Simulation summary

Q: What does DFT-r2SCAN give for Zr5Cd3 (space group No. 123)?
A: The unscreened plasma energy of free electrons is 3.75 eV, the least unscreened plasma energy over polarisations is 2.30 eV, the lowest plasmon is 13.08 eV, the plasmonic quality −ε1/ε2 at 633 nm is 0.13, the sunlight absorbed by an opaque piece is 41 % and the daylight through a 10 nm film is 25 %.

Task: estimate the DFT-r2SCAN result for W2Al5 (space group No. 127).
Answer: unscreened plasma energy of free electrons 2.94 eV, least unscreened plasma energy over polarisations 2.85 eV, lowest plasmon 18.61 eV, plasmonic quality −ε1/ε2 at 633 nm 0.12, sunlight absorbed by an opaque piece 43 % and daylight through a 10 nm film 28 %

Task: estimate the DFT-r2SCAN result for V3Co4Ga (space group No. 123).
Answer: unscreened plasma energy of free electrons 2.00 eV, least unscreened plasma energy over polarisations 1.65 eV, lowest plasmon 16.52 eV, sunlight absorbed by an opaque piece 44 %, daylight through a 10 nm film 12 % and width of hyperbolic range 0.00 eV

Q: What does DFT-r2SCAN give for Y3Cu2B2N3 (space group No. 139)?
A: The unscreened plasma energy of free electrons is 4.63 eV, the least unscreened plasma energy over polarisations is 2.33 eV, the lowest plasmon is 14.14 eV, the sunlight absorbed by an opaque piece is 50 %, the daylight through a 10 nm film is 68 % and the width of hyperbolic range is 0.55 eV.

Q: What does DFT-r2SCAN give for CaMgAgZn (space group No. 216)?
A: The unscreened plasma energy of free electrons is 6.41 eV, the lowest plasmon is 10.55 eV, the plasmonic quality −ε1/ε2 at 633 nm is 3.0, the sunlight absorbed by an opaque piece is 18 %, the daylight through a 10 nm film is 51 % and the mean interband ε2 from 800 to 2500 nm is 42.

Q: What does DFT-r2SCAN give for Hf3Zr2Ge3 (space group No. 193)?
A: The unscreened plasma energy of free electrons is 2.89 eV, the least unscreened plasma energy over polarisations is 2.48 eV, the lowest plasmon is 18.35 eV, the sunlight absorbed by an opaque piece is 48 %, the daylight through a 10 nm film is 21 % and the width of hyperbolic range is 0.00 eV.

Q: What does DFT-r2SCAN give for HfPdAl2 (space group P4/mmm)?
A: The unscreened plasma energy of free electrons is 4.91 eV, the least unscreened plasma energy over polarisations is 4.78 eV, the lowest plasmon is 17.62 eV, the plasmonic quality −ε1/ε2 at 633 nm is 0.18, the sunlight absorbed by an opaque piece is 42 % and the daylight through a 10 nm film is 26 %.

Task: estimate the DFT-r2SCAN result for ScMgIn2 (space group No. 123).
Answer: unscreened plasma energy of free electrons 4.99 eV, lowest plasmon 12.48 eV, plasmonic quality −ε1/ε2 at 633 nm 0.13, sunlight absorbed by an opaque piece 40 %, daylight through a 10 nm film 17 % and width of hyperbolic range 0.00 eV

Q: What does DFT-r2SCAN give for NiPd5Al6 (space group No. 71)?
A: The unscreened plasma energy of free electrons is 7.14 eV, the least unscreened plasma energy over polarisations is 6.74 eV, the lowest plasmon is 18.08 eV, the plasmonic quality −ε1/ε2 at 633 nm is 1.7, the sunlight absorbed by an opaque piece is 29 % and the daylight through a 10 nm film is 65 %.

Q: What does DFT-r2SCAN give for ScNiAl4 (space group No. 51)?
A: The unscreened plasma energy of free electrons is 3.32 eV, the least unscreened plasma energy over polarisations is 2.98 eV, the lowest plasmon is 15.72 eV, the plasmonic quality −ε1/ε2 at 633 nm is 0.13, the sunlight absorbed by an opaque piece is 38 % and the daylight through a 10 nm film is 15 %.

Task: estimate the DFT-r2SCAN result for Ca3Pd2As4 (space group No. 12).
Answer: unscreened plasma energy of free electrons 2.53 eV, least unscreened plasma energy over polarisations 1.32 eV, lowest plasmon 14.72 eV, sunlight absorbed by an opaque piece 56 %, daylight through a 10 nm film 31 % and width of hyperbolic range 0.08 eV

Q: What does DFT-r2SCAN give for Ti2ZnSn (space group No. 139)?
A: The unscreened plasma energy of free electrons is 4.10 eV, the least unscreened plasma energy over polarisations is 3.71 eV, the lowest plasmon is 15.28 eV, the sunlight absorbed by an opaque piece is 48 %, the daylight through a 10 nm film is 27 % and the width of hyperbolic range is 0.00 eV.

Task: estimate the DFT-r2SCAN result for BaYPdS3 (space group No. 63).
Answer: unscreened plasma energy of free electrons 1.88 eV, least unscreened plasma energy over polarisations 1.16 eV, lowest plasmon 1.30 eV, width of clear window above plasmon 0.06 eV, sunlight absorbed by an opaque piece 75 % and daylight through a 10 nm film 79 %

Q: What does DFT-r2SCAN give for Sc6GaAs2 (space group No. 189)?
A: The unscreened plasma energy of free electrons is 1.75 eV, the least unscreened plasma energy over polarisations is 1.43 eV, the lowest plasmon is 15.55 eV, the sunlight absorbed by an opaque piece is 55 %, the daylight through a 10 nm film is 31 % and the width of hyperbolic range is 0.00 eV.

Q: What does DFT-r2SCAN give for Sr2Cu3AgGa4 (space group No. 115)?
A: The unscreened plasma energy of free electrons is 5.49 eV, the least unscreened plasma energy over polarisations is 4.17 eV, the lowest plasmon is 12.26 eV, the plasmonic quality −ε1/ε2 at 633 nm is 1.4, the sunlight absorbed by an opaque piece is 26 % and the daylight through a 10 nm film is 35 %.

Task: estimate the DFT-r2SCAN result for Ba2RhIrZn6 (space group No. 166).
Answer: unscreened plasma energy of free electrons 2.99 eV, least unscreened plasma energy over polarisations 2.84 eV, lowest plasmon 11.75 eV, sunlight absorbed by an opaque piece 54 %, daylight through a 10 nm film 36 % and width of hyperbolic range 0.00 eV

Task: estimate the DFT-r2SCAN result for Rh2PtSn (space group No. 123).
Answer: unscreened plasma energy of free electrons 4.79 eV, least unscreened plasma energy over polarisations 4.58 eV, lowest plasmon 20.54 eV, sunlight absorbed by an opaque piece 39 %, daylight through a 10 nm film 14 % and width of hyperbolic range 0.00 eV

Q: What does DFT-r2SCAN give for PdCuAl3 (space group No. 156)?
A: The unscreened plasma energy of free electrons is 5.89 eV, the least unscreened plasma energy over polarisations is 5.19 eV, the lowest plasmon is 16.65 eV, the sunlight absorbed by an opaque piece is 43 %, the daylight through a 10 nm film is 22 % and the width of hyperbolic range is 0.00 eV.

Task: estimate the DFT-r2SCAN result for BaMg6Zn2 (space group P4/mmm).
Answer: unscreened plasma energy of free electrons 5.49 eV, least unscreened plasma energy over polarisations 4.80 eV, lowest plasmon 10.48 eV, plasmonic quality −ε1/ε2 at 633 nm 0.87, sunlight absorbed by an opaque piece 22 % and daylight through a 10 nm film 21 %

Q: What does DFT-r2SCAN give for VWMo6 (space group No. 123)?
A: The unscreened plasma energy of free electrons is 6.97 eV, the least unscreened plasma energy over polarisations is 6.86 eV, the lowest plasmon is 11.05 eV, the plasmonic quality −ε1/ε2 at 633 nm is 0.08, the sunlight absorbed by an opaque piece is 34 % and the daylight through a 10 nm film is 15 %.

Task: estimate the DFT-r2SCAN result for VMoRhPt (space group Pmmm).
Answer: unscreened plasma energy of free electrons 6.19 eV, least unscreened plasma energy over polarisations 6.10 eV, lowest plasmon 12.56 eV, plasmonic quality −ε1/ε2 at 633 nm 0.03, sunlight absorbed by an opaque piece 34 % and daylight through a 10 nm film 10 %

Task: estimate the DFT-r2SCAN result for Sc2MgPd2 (space group No. 71).
Answer: unscreened plasma energy of free electrons 4.21 eV, least unscreened plasma energy over polarisations 2.99 eV, lowest plasmon 10.29 eV, plasmonic quality −ε1/ε2 at 633 nm 0.35, sunlight absorbed by an opaque piece 41 % and daylight through a 10 nm film 39 %

Task: estimate the DFT-r2SCAN result for Ba2CaPd4Ge3 (space group P-4m2).
Answer: unscreened plasma energy of free electrons 3.22 eV, least unscreened plasma energy over polarisations 2.17 eV, lowest plasmon 12.08 eV, plasmonic quality −ε1/ε2 at 633 nm 0.50, sunlight absorbed by an opaque piece 46 % and daylight through a 10 nm film 48 %

Q: What does DFT-r2SCAN give for Mg8IrBi2 (space group No. 12)?
A: The unscreened plasma energy of free electrons is 3.43 eV, the least unscreened plasma energy over polarisations is 3.04 eV, the lowest plasmon is 12.32 eV, the sunlight absorbed by an opaque piece is 44 %, the daylight through a 10 nm film is 19 % and the width of hyperbolic range is 0.00 eV.

Task: estimate the DFT-r2SCAN result for La2NiRh3Sb4 (space group P-4m2).
Answer: unscreened plasma energy of free electrons 3.83 eV, least unscreened plasma energy over polarisations 2.91 eV, lowest plasmon 15.09 eV, sunlight absorbed by an opaque piece 48 %, daylight through a 10 nm film 36 % and width of hyperbolic range 0.00 eV

Task: estimate the DFT-r2SCAN result for Ta5Nb6W (space group No. 71).
Answer: unscreened plasma energy of free electrons 7.34 eV, least unscreened plasma energy over polarisations 6.77 eV, lowest plasmon 11.53 eV, plasmonic quality −ε1/ε2 at 633 nm 0.10, sunlight absorbed by an opaque piece 32 % and daylight through a 10 nm film 28 %

Task: estimate the DFT-r2SCAN result for Ba3Cu4Zn2 (space group No. 12).
Answer: unscreened plasma energy of free electrons 3.07 eV, least unscreened plasma energy over polarisations 2.15 eV, lowest plasmon 8.40 eV, plasmonic quality −ε1/ε2 at 633 nm 0.65, sunlight absorbed by an opaque piece 37 % and daylight through a 10 nm film 39 %

Task: estimate the DFT-r2SCAN result for YPd2Sn (space group No. 194).
Answer: unscreened plasma energy of free electrons 5.14 eV, least unscreened plasma energy over polarisations 3.71 eV, lowest plasmon 2.15 eV, width of clear window above plasmon 0.00 eV, plasmonic quality −ε1/ε2 at 633 nm 1.0 and sunlight absorbed by an opaque piece 41 %

Task: estimate the DFT-r2SCAN result for Y3NiIr (space group C2/m).
Answer: unscreened plasma energy of free electrons 2.57 eV, least unscreened plasma energy over polarisations 1.97 eV, lowest plasmon 13.67 eV, plasmonic quality −ε1/ε2 at 633 nm 0.01, sunlight absorbed by an opaque piece 43 % and daylight through a 10 nm film 26 %

Task: estimate the DFT-r2SCAN result for SrIrAl3 (space group No. 74).
Answer: unscreened plasma energy of free electrons 1.96 eV, least unscreened plasma energy over polarisations 1.72 eV, lowest plasmon 13.49 eV, sunlight absorbed by an opaque piece 54 %, daylight through a 10 nm film 26 % and width of hyperbolic range 0.00 eV

Task: estimate the DFT-r2SCAN result for SrRuPdGe2 (space group I-4m2).
Answer: unscreened plasma energy of free electrons 3.86 eV, least unscreened plasma energy over polarisations 3.49 eV, lowest plasmon 14.11 eV, sunlight absorbed by an opaque piece 49 %, daylight through a 10 nm film 31 % and width of hyperbolic range 0.00 eV

Task: estimate the DFT-r2SCAN result for Ti2Co2Pt (space group No. 127).
Answer: unscreened plasma energy of free electrons 2.90 eV, least unscreened plasma energy over polarisations 2.51 eV, lowest plasmon 11.56 eV, sunlight absorbed by an opaque piece 41 %, daylight through a 10 nm film 17 % and width of hyperbolic range 0.00 eV